| Formula | Symmetry | Functional | Result |
|---|---|---|---|
| Th3Au2Si4 | C2/m | r²SCAN | ρ × λ (worst axis) 51.5 ×10⁻¹⁶ Ω m² |
| LaRhPtGe2 | P4/nmm, no. 129 | r²SCAN | imaginary part of the interband dielectric function at 0.5 eV 34; imaginary part of the interband dielectric function at 0.75 eV 47; imaginary part of the interband dielectric function at 1 eV 35; imaginary part of the interband dielectric function at 1.25 eV 32; imaginary part of the interband dielectric function at 1.5 eV 21; imaginary part of the interband dielectric function at 2 eV 16 |